{"compound": "RuO4(ads) on clean Mo(110)", "system": "coverage 0.89 per nm², reacted: split into RuO (on Mo) and 3 × O (on Mo), 3 Ru-O bonds opened", "method": "r²SCAN+rVV10", "remark": "this method missed its lab check; other products may be lower", "reactive adsorption energy from the gas (negative if exothermic) [eV]": -13.07}
{"compound": "dimer-reconstructed Si0.5Ge0.5(100) bearing OH on Si and H on Ge in all dimers, in an alternating left-right pattern along the row", "system": "C atom (in C5H8O2; bonded to 3 H and C; one of 2 alike) of reacted acetylacetone (enol) (inserted into a surface Ge-Si bond), areal coverage of 0.82 per square nanometer", "method": "r²SCAN ΔSCF on r²SCAN+rVV10 geometries", "remark": "one random arrangement of the alloy; other products may be lower", "C 1s XPS peak position on a binding-energy scale zeroed at the adsorbate-free surface's vacuum level and calibrated with one measured line [eV]": 288.86}
{"compound": "4H-SiC", "space_group": "P63mc", "system": "B-for-Si substitution complexed with O in an interstitial position, 4H polytype, charge 0, spin 1/2, on the hexagonal site of Si, about C1 symmetry, nucleus: O with 1 B at 1.38 Å and 1 C at 1.44 Å, part of the defect, 2.29 Å from the atom with the most spin", "method": "HSE", "spin-up minus spin-down p occupation in the atom's PAW sphere [electrons]": 0.046}
{"compound": "adsorbate-free Ir(111)", "system": "reaction TiCl3* → TiCl2* + Cl* (further dissociation; following TiCl4 → TiCl3* + Cl*; the grafted Ti is bonded to three Ir of the surface), slab model with a 1.02 nm² lateral cell", "method": "transition-state theory on r²SCAN+rVV10", "remark": "not checked against measurements", "common logarithm of the reaction rate constant over the barrier (s⁻¹) at T = 100 °C": 6.3, "common logarithm of the reaction rate constant over the barrier (s⁻¹) at T = 200 °C": 7.6, "common logarithm of the reaction rate constant over the barrier (s⁻¹) at T = 300 °C": 8.5, "common logarithm of the reaction rate constant over the barrier (s⁻¹) at T = 400 °C": 9.1}
{"compound": "SiH2(NEt2)2 adsorbed on bare Si(100), with buckled dimers (p(2×2))", "system": "coverage 0.42 per nm², reacted: split into SiC4H12N (on Si) and C4H10N (on Si), 1 Si-N bond opened", "method": "RPBE-D3//r²SCAN+rVV10", "remark": "the same calculation in r2SCAN+rVV10 missed its lab check; other products may be lower", "reactive adsorption energy from the gas (negative if exothermic) [eV]": -2.62}
{"compound": "amorphous SiO2 with 4.1 OH/nm²", "system": "reaction O-H* + Mo(C6H6)2 → O-Mo(C6H6)(C6H6·H)* at a full inhibitor layer of acetic acid (bound by AcOH + OH* → C2H3O2* + H2O; 3.4 per nm²), 1.45 nm² of surface per supercell", "method": "r²SCAN+rVV10", "remark": "not checked against measurements; a structure isn't fully relaxed; one patch of a glass that a learned potential made; the slab has a lower form", "apparent barrier (transition state vs. separated reactants) [eV]": 1.88, "shift of the transition-state energy by the inhibitor, inhibited less uninhibited surface, each at its best site [eV]": 1.87, "reaction energy from the separated reactants to the adsorbed products [eV]": 1.21}
{"compound": "AlH2F on the Al-terminated (110) surface of Al3Ti", "method": "rev-vdW-DF2", "ΔZPE of adsorption [eV]": 0.04, "q_ads (Bader) [e]": -1.05, "Δφ on adsorption at 1.4 nm² per adsorbate [eV]": 0.29, "upper end of the adsorbate's harmonic vibrational spectrum [cm-1]": 1831}
{"compound": "H transfer from adsorbed cyclo[CH2CH2CH2CHCH2CH2CHCH] to the Ru(0001) surface to form adsorbed cod", "system": "cod: 1,5-cyclooctadiene", "method": "harmonic transition-state theory on RPBE//rev-vdW-DF2", "200 °C forward rate constant, log10(k/s⁻¹)": 7.4, "300 °C forward rate constant, log10(k/s⁻¹)": 8.4, "400 °C forward rate constant, log10(k/s⁻¹)": 9.2, "log10 of the reverse rate coefficient in s⁻¹ per surface site at 300 °C, for unit coverages of the reacting species": 5.7}
{"compound": "wurtzite GaN", "system": "F-for-N substitution complexed with a Sn-for-Ga substitution, charge +1, atom: N with 3 Ga at 1.93 to 1.95 Å and 1 Sn at 2.12 Å, 2.1 Å from the defect", "method": "r²SCAN ΔSCF", "remark": "such values missed their lab check", "E_B(N 1s) − E_B(N 1s, perfect crystal) [eV]": 0.20, "N 1s initial-state CLS vs. defect-free bulk [eV]": 0.35, "core-hole screening component of the nitrogen 1s XPS chemical shift vs. the defect-free crystal [eV]": -0.15}
{"compound": "hydrogenated amorphous silicon carbide (SiC:H) with 42% H (modelled as Si40C44H60)", "system": "reaction Si-CH3 + HCl → Si-Cl + CH4 of one molecule with one Si-CH3 bond, at one 1.89 Å bond picked for a low product, with the attacked Si bonded to 4 C, and the leaving C to 3 H and 1 Si at angles of 104°, 109° and 122° to the bond", "method": "transition-state theory on r²SCAN+rVV10", "remark": "not checked against measurements; the glass is a bond-switching model; may be several orders of magnitude too high; the highest of 2 saddles; no tunnelling or back reaction", "log10 of the first-order rate constant in s⁻¹ at 25 °C for a molecule adjacent to the bond": -15.0, "log10 per-bond rate (s⁻¹, equilibrated with 1 bar of gas, 25 °C)": -16.7}
{"compound": "non-crystalline InGaZnO4 formed by cooling at 270 kelvin per picosecond", "system": "O atom (bonded to 2 Ga and 1 Zn; 3.85 Å from the defect) at an O vacancy (charge +2; the missing O was bonded to 1 Ga and 2 Zn; nearest metals Ga at 2.0 Å, Ga at 3.0 Å, Zn at 3.0 Å, Zn at 3.0 Å and Ga at 3.1 Å)", "method": "LAK on r²SCAN geometries", "remark": "such values missed their lab check; a learned potential made the glass; includes a lasting rearrangement of the glass", "NQCC C_Q for ¹⁷O [MHz]": 5.17}
{"compound": "(111) face of bare rhodium", "system": "ordered monolayer of the thiol C8H18S (R-SH → RS* + ½ H2, R = octyl), 4.6 molecules/nm², 2 per cell", "method": "BEEF-vdW on rev-vdW-DF2 geometries", "remark": "this kind of calculation missed its lab check; such changes were mostly too negative", "Φ_coated − Φ_uncoated [eV]": -1.54}